Computed values

C40 chromium disilicide [#180], (0001) surface, film 4.2 angstroms in thickness by r2SCAN (remark: doubtful) => ⟨d_NN⟩ 2.400 angstrom, slab thickness d between the centres of the outermost atoms 2.204 angstrom, shortest interatomic contact 2.400 angstrom
germanium carbide [#44], 2D sheet, 2-layer slab by rev-vdW-DF2 (remark: doubtful) => workfunction 5.2 eV
lithium orthothiophosphate [#121], (100) surface, film 8.3 angstroms in thickness by PBEsol0 => electron affinity (EA) 3.1 eV
hexagonal indium(III) nitride, (10-10) surface, film 9.2 angstroms in thickness by HSEsol => calculated electronic band gap 1.0 eV; vs measured: bulk InN (P63mc): band gap 0.7 eV (300 K, direct)
ScNbSi [#69], aluminum atom occupying a silicon lattice site (Al_Si), Al doping level: 25% by LAK => DOS within ~0.4 eV of E_F 0.633 states/eV per atom
monoclinic caustic soda, (110) surface, film 9.4 angstroms in thickness by MS2 => ionization potential (IP) 4.4 eV
rubidium graphite [#191], (10-10) surface, film 8.6 angstroms in thickness by LDA => specific surface energy 3.2 J m⁻²
HfZr2TiO8 [#6], neutral missing zirconium atom (v_Zr) (site 1 of 2), simulation box of 24 atoms by PBE => total spin moment per cell 4 Bohr magnetons, largest atomic spin magnetic moment 0.872 Bohr magnetons